{"formula": "ZrO₂", "sg": "Pca2₁, no. 29", "case": "sulfur at the oxygen position (S_{O}), on the 4a site with 3 Zr + 1 O neighbours at a mean 2.23 Å", "xc": "DD-RSH-CAM", "remark": "this charge state isn't settled", "nearest-neighbour distance dNN of S (neighbour: O), charge +4 [Å]": 1.56, "Δr(S) from the lattice site, q = +4 [Å]": 1.22, "nearest-neighbour distance dNN of S (neighbour: O), charge +2 [Å]": 1.65, "Δr(S) from the lattice site, q = +2 [Å]": 0.24, "nearest-neighbour distance dNN of S (neighbour: Zr), charge 0 [Å]": 2.37, "Δr(S) from the lattice site, q = 0 [Å]": 0.45}
{"formula": "alpha-TeO2", "sg": "P41212", "case": "S on O's site", "xc": "hybrid DFT (HSE06)", "nearest-neighbour distance dNN of S (neighbour: O), charge +4 [Å]": 1.56, "Δr(S) from the lattice site, q = +4 [Å]": 1.02, "nearest-neighbour distance dNN of S (neighbour: Te), charge 0 [Å]": 2.33, "Δr(S) from the lattice site, q = 0 [Å]": 0.43, "nearest-neighbour distance dNN of S (neighbour: Te), charge -2 [Å]": 2.35, "Δr(S) from the lattice site, q = -2 [Å]": 0.38}
{"formula": "beta-Ga₂O₃", "sg": "C2/m, no. 12", "case": "sulfur at the oxygen position (S_{O}), on the 4i site with 3 Ga neighbours at a mean 1.91 Å", "xc": "hybrid DFT (HSE06)", "nearest-neighbour distance dNN of S (neighbour: O), charge +6 [Å]": 1.54, "Δr(S) from the lattice site, q = +6 [Å]": 1.71, "nearest-neighbour distance dNN of S (neighbour: O), charge +2 [Å]": 1.67, "Δr(S) from the lattice site, q = +2 [Å]": 0.71, "nearest-neighbour distance dNN of S (neighbour: Ga), charge 0 [Å]": 2.20, "Δr(S) from the lattice site, q = 0 [Å]": 0.45}
{"formula": "rutile GeO₂", "sg": "P4₂/mnm, no. 136", "case": "sulfur at the oxygen position (S_{O})", "xc": "hybrid DFT (HSE06)", "nearest-neighbour distance dNN of S (neighbour: O), charge +2 [Å]": 1.65, "Δr(S) from the lattice site, q = +2 [Å]": 0.58, "nearest-neighbour distance dNN of S (neighbour: Ge), charge +1 [Å]": 2.17, "Δr(S) from the lattice site, q = +1 [Å]": 0.10, "nearest-neighbour distance dNN of S (neighbour: Ge), charge 0 [Å]": 2.11, "Δr(S) from the lattice site, q = 0 [Å]": 0.30}
{"formula": "Pb₂ZrTiO₆", "sg": "R3m, no. 160", "case": "sulfur at the oxygen position (S_{O}), on the 9b site with 1 Ti + 1 Zr neighbours at a mean 2.05 Å", "xc": "DD-RSH-CAM", "nearest-neighbour distance dNN of S (neighbour: O), charge +6 [Å]": 1.49, "Δr(S) from the lattice site, q = +6 [Å]": 2.11, "nearest-neighbour distance dNN of S (neighbour: Ti), charge 0 [Å]": 2.32, "Δr(S) from the lattice site, q = 0 [Å]": 0.19}
{"formula": "rhombohedral YOF", "case": "sulfur at the fluorine position (S_{F})", "xc": "DD-RSH-CAM", "nearest-neighbour distance dNN of S (neighbour: O), charge +5 [Å]": 1.52, "Δr(S) from the lattice site, q = +5 [Å]": 2.25, "nearest-neighbour distance dNN of S (neighbour: O), charge +1 [Å]": 1.69, "Δr(S) from the lattice site, q = +1 [Å]": 0.69, "nearest-neighbour distance dNN of S (neighbour: Y), charge -1 [Å]": 2.53, "Δr(S) from the lattice site, q = -1 [Å]": 0.11}